Simulation summary

At the r2SCAN on r2SCAN+rVV10 geometries level, a surface O atom (bonded to 2 Hf, and to B of the adsorbate; 0.1 Å below the adsorbate-free surface's top heavy atom; one of 2 alike) beside reacted BCl3 (split into BCl2 (on Hf and O) and Cl (on Hf)) on bare monoclinic HfO2(001) (coverage 0.95 per nm²) (remark: the surface is metastable, as it has a lower form; other products may be lower) shows an atoms-in-molecules (AIM) charge on O in the ground state of -1.49 e, a Bader atomic charge q(O) in the core-hole final state, hole charge counted of -0.89 e and an initial-state ΔBE(O 1s) range across like atoms (max − min) of 0.11 eV.

According to DFT (r2SCAN), C on Si's site next to Zr on Si's site in α-quartz SiO2 (P3221) (charge 0, atom: O with 1 C at 1.36 Å and 1 Zr at 1.97 Å, 1.4 Å from the defect) has a QTAIM atomic charge of O in the ground state of -1.25 e and a Δq_Bader(O) relative to the pristine bulk of 0.37 e.